compound, method, remark, result
TiSb2(110) on tetragonal BaTiO3(100), r2SCAN+rVV10 with HSE06 band edges, this method failed a lab check: a barrier's change between two metals on one substrate, electron Schottky barrier 0.09 eV; hole Schottky barrier 3.20 eV
Ti(0001) grown on AlF3(01-12), r2SCAN+rVV10, -, shortest film–substrate distance 2.07 Å; interface dipole -1.21 eV